{"compound": "In2Ga2PAs2Sb", "space_group": "Pmm2", "method": "PBEsol+D3(BJ)", "calculated bandgap energy [eV]": 0.00}